BiSb₃STe₅ (space group Pm, no. 6), uniaxially strained by +2.4% along [001], zero transverse strain by r²SCAN+D3(BJ) (remark: without LO-TO splitting) → highest zone-center phonon frequency 185 cm-1
KAuSe₂O₈ (space group P1̄, no. 2), in the unit cell of RbAuSe₂O₈ by DFT-HSE06 → calculated smallest direct gap 3.758 eV